{"compound": "AgBa₂Pt₄Sb₃", "space_group": "P4̄m2", "method": "r2SCAN", "D_calc [g cm⁻³]": 10.7}
{"compound": "La5RuIn", "space_group": "P4/mmm", "method": "r2SCAN", "mean Bader charge on lanthanum atoms [e]": 0.80, "mean Bader charge on ruthenium atoms [e]": -2.11, "mean Bader charge on indium atoms [e]": -1.88}